First-principles data

Within rev-vdW-DF2//r²SCAN+rVV10, CH3F on clean monoclinic HfO2(-111) (adsorbed without dissociation, 0.76/nm²) (remark: not checked against measurements) is found to have a binding energy to the surface (negative if bound) of -0.64 eV.

The etch step (*NH)2(*O)SiF + HF(g) + NH3(g) → (*NH)(*O)SiF2···*NH2 + NH3(g) (HF adding across the Si-N back bond, with NH3 as the proton's relay; NH in place of two of the site's O neighbours) on α-cristobalite SiO2(101) with 4.9 ≡Si-OH per nm² (one OH per surface Si bearing it) (1.63 nm² slab cell) was studied in r²SCAN+rVV10 (remark: not checked against measurements), where its E_rxn, isolated reactants to isolated products equals -0.61 eV, its reaction energy from the separated reactants to the adsorbed products, before desorption equals -1.10 eV and its desorption energy of the gaseous reaction product equals 0.48 eV.

the reaction Ir(hfac)(CO)2(g) + 5/2 O3(g) → Ir(s) + CF3CHO(g) + 3/2 CF2O(g) + 1/2 CO2(g) + 3 CO(g) + 5/2 O2(g) (hfac: hexafluoroacetylacetonate) was studied in optB88-vdW//rev-vdW-DF2 (remark: this method missed its lab check, putting depositions too far uphill), where its reaction energy (electronic) equals -5.45 eV, its thermodynamic driving force as ΔG of reaction at 200 °C, each gas at 1 bar equals -9.56 eV, its thermodynamic driving force as ΔG of reaction at 300 °C, each gas at 1 bar equals -10.36 eV and its thermodynamic driving force as ΔG of reaction at 400 °C, each gas at 1 bar equals -11.15 eV.

Within r²SCAN ΔSCF on HSE06 geometries, an Al atom (bonded to 4 O at 1.80 to 1.98 Å and 1 Al at 2.71 Å; 1.5 Å from the defect's centre; 1.5 Å into the amorphous Al2O3 from the interface at the C face (000-1) of 4H-SiC) at an O vacancy (charge 0; 2.1 Å into the amorphous Al2O3 from the interface at the C face (000-1) of 4H-SiC) in a stack of Al2O3 on 4H-SiC(0001) (remark: atoms' shifts narrowly missed their lab check; one small model of the interface; the frozen core made Al's shifts 12% off in test molecules) is found to have an Al 2p BE shift (reference: mean peak position inside the amorphous Al2O3, defect absent) of -1.34 eV.

Within B3LYP-D4/C-PCM with no outer waters, aqueous-phase [Cd(CH2N5)2(H2O)4] (distorted octahedral, singlet, ligand bound by 2 ring N; ligand, in any protonation state: 5-aminotetrazolate) is found to have a distance from the most positive H to its bonded O atom of 0.970 Å, a zero-point vibrational energy of 535.5 kJ mol⁻¹ and a ligancy of Cd of 6.

An O atom (neighbours Ga at 1.84 Å (which has 4 O), Ga at 1.85 Å (4 O), Ga at 2.11 Å (6 O); 3.77 Å from the defect) at an O vacancy (charge +2; the missing O was bonded to 3 Ga; nearest metals Ga at 1.6 Å, Ga at 2.5 Å, Ga at 2.7 Å, Ga at 3.2 Å and Ga at 3.3 Å) in Ga2O3 in the amorphous phase was studied in HSE06 ΔSCF on r²SCAN geometries (remark: not checked against measurements; a learned potential made the glass; without the cell's charged background, about 0.2 eV higher per unit of positive charge), where its XPS chemical shift ΔEb of the O 1s level relative to its mean in the defect-free film equals 0.09 eV.

An O atom (bonded to 1 Ga and 2 Zn; 3.11 Å from the defect) at an O vacancy holding one H (charge +1; as H on metal; the missing O was bonded to 1 Ga and 2 Zn; nearest metals Ga at 1.7 Å, Zn at 2.0 Å, Zn at 2.2 Å, Zn at 2.9 Å and Zn at 3.8 Å) in amorphous gallium zinc oxide with an atomic Ga:Zn ratio of 1:1 was studied in HSE06 on r²SCAN geometries (remark: such values missed their lab check; a learned potential made the glass), where its ¹⁷O QCC (C_Q) equals 3.74 MHz.

Cerium substituting for aluminum in w-AlN (charge state q = 0, spin S = 1/2) was studied in DFT (r2SCAN), where its distance of the cerium atom from its nominal lattice position equals 0.00 Å.

Within DFT (r2SCAN), gold substituting for aluminum in InAl3P4 [P-43m, cubic] (ordered alloy) is found to have a QTAIM charge of the Au atom with the defect in the +2 charge state of -0.11 e, a QTAIM charge of the Au atom with the defect in the +1 charge state of -0.11 e, a QTAIM charge of the Au atom with the defect in the -1 charge state of -0.16 e and a QTAIM charge of the Au atom with the defect in the -2 charge state of -0.23 e.

Indium substituting for nickel in Ni3Si [Pm-3m, cubic] (rich limits from the elemental reference phases or the onset of spontaneous vacancy formation, neglecting secondary compound phases) was studied in PBEsol on r²SCAN geometries (remark: not checked against measurements), where its dissolution energy of In from bulk In (Ni-rich) equals 1.92 eV and its dissolution energy of In from bulk In (Si-rich) equals 1.21 eV.

Within HISS, the oxygen vacancy (V_O) close to the interface of ZnO(11-20) with amorphous Al2O3 (2.3 Å into the ZnO from interface 1, total charge 0, reaction: the O vacancy + H2 → 2 H on its cations) (remark: one path at one site in one model; not checked against measurements) is found to have a reaction energy, ΔE of -1.39 eV.

Within DD-PBE0 on HSE06 geometries, the yttrium-hydrogen pair (Y_Hf–H_i) in zircon-type HfSiO4 (charge -1, spin 1/2, about C1 symmetry, nucleus: O with 1 Si at 1.62 Å, 1 Hf at 2.14 Å and 1 Y at 2.25 Å, 1.99 Å from the atom with the most spin) (remark: this charge is never the stable one) is found to have a ¹⁷O hyperfine coupling (Axx + Ayy + Azz)/3 of -56.9 MHz, a uniaxial hyperfine constant b of the oxygen-17 nucleus (A∥ = a + 2b) of -12.4 MHz, a ¹⁷O quadrupole coupling constant of -2.88 MHz and a spin density integrated over the atom's Voronoi cell of 0.070 electrons.

The fluorine-lanthanum pair (F_O–La_Zr) in baddeleyite (ZrO2) (charge +1, spin 1/2, on the O site with 3 Zr at a mean 2.09 Å, about C1 symmetry, nucleus: O with 3 Zr at 2.15 to 2.25 Å and 1 La at 2.40 Å, 4.48 Å from the atom with the most spin) was studied in hybrid DFT (HSE06) (remark: a lower, rearranged state exists), where its smallest-magnitude principal value of the ¹⁷O hyperfine tensor equals -1.13 MHz, its oxygen-17 hyperfine interaction tensor eigenvalue with the middle absolute value equals -1.16 MHz, its ¹⁷O A-tensor eigenvalue of largest magnitude equals -7.14 MHz and its core contribution to the ¹⁷O Fermi contact term equals 1.64 MHz.

Within r²SCAN+rVV10, monolayer SnSiS2 in the SnS structure, Si and S on top, Sn and S at the bottom (structure relaxed starting from a polar configuration) (remark: not checked against measurements; another form is lower than the polar one) is found to have a lattice period along the armchair axis of 4.734 Å, a length of the zigzag lattice vector of 3.560 Å, a vertical centre-to-centre distance between the highest and lowest atoms of 2.72 Å, a polar cation displacement along the armchair direction of 0.719 Å, an in-plane P_2D of 536 pC/m and an electrostatic potential difference (top vacuum minus bottom vacuum) of -1.119 V.

An O atom (bonded to 2 In and 2 Zn; 3.67 Å from the defect) at an O vacancy with one H 3.6 Å away (charge -1; as H on metal; the missing O was bonded to 2 In and 2 Zn; the metals nearest to the vacant site are In at 1.8 Å, In at 2.1 Å, Zn at 2.3 Å, Zn at 2.4 Å and In at 3.5 Å) in amorphous indium gallium zinc oxide with an atomic ratio of In:Ga:Zn = 1:1:4 was studied in DFT (r2SCAN) (remark: not checked against measurements; a learned potential made the glass; it may ionize in a larger cell; metals trap two of the electrons, and in HSE06 such forms are almost never as stable as charge +1; without the cell's charged background, about 0.2 eV higher per unit of positive charge; with the core hole its sign may differ), where its initial-state O 1s binding energy relative to the average for oxygen in the defect-free film equals -0.37 eV and its O 1s binding energy shift in the initial-state approximation, relative to the same atom without the defect equals -0.48 eV.

Within r²SCAN+rVV10, a free-standing ZrO2 slab (parent phase: tetragonal P42/nmc, orientation: (101), cation layers: 6) (indexed on a 3.6 × 3.6 × 5.2 Å cell, with 2 H2O taken up on each face, doped with 1 Sr for Zr and 1 O vacancy per 45 Å² cell, dopants in the outermost cation layer) (remark: not checked against measurements; sensitive to the arrangement of H; the k-mesh can miss a band edge) is found to have an ionization potential (IP) at the face nearest the dopants of 5.75 eV, an ionisation energy of the far face of 6.89 eV, an electron affinity of the surface near the dopants of 1.16 eV, an E_vac − E_CBM at the far surface of 2.30 eV and a calculated VBM–CBM gap (counting any surface states) of 4.59 eV.

Within hybrid DFT (HSE06), the C-for-O substitution with H introduced near the bixbyite In2O3(001)/amorphous Al2O3 heterointerface (depth into In2O3 (bixbyite) from interface 1: 2.5 Å) (remark: one site in one model) is found to have a total spin magnetic moment (q = 0) of 1 Bohr magnetons and a largest local magnetic moment by Hirshfeld analysis, on C, charge state 0 of 0.56 Bohr magnetons.

An O atom (bonded to 3 In and 1 Zn; 3.59 Å from the defect) at an O vacancy holding one H (charge -1; as H on metal; the missing O was bonded to 1 In, 2 Ga and 1 Zn; nearest metals Ga at 1.8 Å, In at 1.9 Å, Ga at 2.3 Å, Zn at 2.3 Å and Ga at 3.5 Å) in amorphous indium gallium zinc oxide with an atomic ratio of In:Ga:Zn = 3:2:1 was studied in HSE06 on r²SCAN geometries (remark: such values missed their lab check; a learned potential made the glass; metals trap two of the electrons, and in HSE06 such forms are almost never as stable as charge +1), where its ¹⁷O QCC (C_Q) equals 2.58 MHz.

Within RPBE//rev-vdW-DF2, RhCl(PF3)2 adsorbed on Rh(211) with an Si precoverage of 4.5 nm⁻² (slab cell with a surface area of 1.78 nm²) (remark: the same calculation in rev-vdW-DF2 missed its lab check on clean surfaces; a bond is so stretched that an adsorbate may be little more than its pieces; it may split as it lands; an adsorbed state may be short-lived) is found to have a weakening of adsorption relative to the clean surface (positive if weaker) of -0.28 eV.

Within binary-encounter-Bethe (BEB) theory on G0W0 levels//ωB97X-D3(BJ), gaseous CFClBr (name: bromochlorofluoromethyl radical) (remark: not checked against measurements) is found to have a Maxwellian electron-impact ionization rate coefficient at Te = 2 eV of 2.1e-16 m³/s, a Maxwellian electron-impact ionization rate coefficient at Te = 3 eV of 1.8e-15 m³/s, a Maxwellian electron-impact ionization rate coefficient at Te = 5 eV of 1.2e-14 m³/s and a Maxwellian electron-impact ionization rate coefficient at Te = 10 eV of 6.7e-14 m³/s.

Selenium substituting for oxygen in cubic In2O3 (M_tot = 0 μ_B at q = +2, M_tot = 1 μ_B at q = +1) was studied in hybrid DFT (HSE06) (remark: one charge is never the lowest (negative U); the host also self-traps holes; such barriers missed their lab check, and real ones can be far lower), where its hole capture barrier Eb (classical, CCD, initial charge state q = +1) equals 0.01 eV.

An F atom (bonded to 2 Zn of the surface) of the adsorbed product of the step WF5* → WF4* + F* (earlier: WF6 dissociates at its bond to F) on clean (10-10) surface of wurtzite ZnO (0.75 nm⁻² coverage) was studied in PBEsol ΔSCF on r²SCAN+rVV10 geometries (remark: not checked against measurements; the product may have lower forms), where its F 1s binding energy minus that of F bonded to W in gaseous WF6 equals -4.41 eV.

A Zn atom (bonded to 4 O; 3.20 Å from the defect) at an O vacancy holding two H (charge 0; as two H on metals; the missing O was bonded to 3 Ga; nearest metals Ga at 2.1 Å, Ga at 2.3 Å, Ga at 2.9 Å, Zn at 3.0 Å and Ga at 3.2 Å) in amorphous indium gallium zinc oxide with an atomic ratio of In:Ga:Zn = 1:4:1 was studied in DFT (r2SCAN) (remark: not checked against measurements; a learned potential made the glass; includes a lasting rearrangement of the glass; with the core hole its sign may differ), where its initial-state Zn 1s binding energy relative to the average for zinc in the defect-free film equals -0.08 eV and its Zn 1s binding energy shift in the initial-state approximation, relative to the same atom without the defect equals -0.01 eV.

An O atom (bonded to 3 In and 1 Zn; 3.09 Å from the defect) at an O vacancy (charge 0; the missing O was bonded to 1 In and 3 Zn; nearest metals Zn at 1.7 Å, Zn at 1.8 Å, In at 2.2 Å, Zn at 2.7 Å and In at 3.0 Å) in amorphous indium zinc oxide with an atomic In:Zn ratio of 1:2 was studied in DFT (r2SCAN) (remark: not checked against measurements; a learned potential made the glass; it may ionize in a larger cell; includes a lasting rearrangement of the glass; with the core hole its sign may differ), where its initial-state O 1s binding energy relative to the average for oxygen in the defect-free film equals 0.09 eV and its O 1s binding energy shift in the initial-state approximation, relative to the same atom without the defect equals 0.16 eV.